Computed values

| formula | symmetry | case | theory | remark | result |
|---|---|---|---|---|---|
| cubic BeZn3S4 | P-43m | - | GLLB-SC | - | orientationally averaged effective hole mass (harmonic average) 0.505 m₀ |
| triclinic CsGeS3 | P-1 | - | PBEsol | - | orientationally averaged effective hole mass (harmonic average) 2.032 m₀ |
| monoclinic AsNO | Cc | at the lattice parameters of PNO | mTASK | - | orientationally averaged effective hole mass (harmonic average) 1.683 m₀ |
| rhombohedral LuGaB2O6 | R-3 | - | AM05 | - | orientationally averaged effective hole mass (harmonic average) 1.769 m₀ |
| orthorhombic FrKMnF5 | Pmmm | under +3.6% shear between [001] and [100] | HSE06 | doubtful | orientationally averaged effective hole mass (harmonic average) 2.599 m₀ |
| rhombohedral Mg5SSeTe3 | R3m | +2.4% [1-100] uniaxial strain, lateral dimensions fixed | PBEsol | - | orientationally averaged effective hole mass (harmonic average) 0.489 m₀; E_strained − E_unstrained 3.167 meV/atom; uniaxial stress (tension positive) 1.444 GPa |
| scheelite SrWO4 | - | -3% strain applied along the [110] axis | PBEsol | doubtful | orientationally averaged effective hole mass (harmonic average) 2.186 m₀ |
| rhombohedral TlGaF6 | R-3 | at the lattice parameters of InGaF6 | PBEsol | doubtful | orientationally averaged effective hole mass (harmonic average) 2.751 m₀ |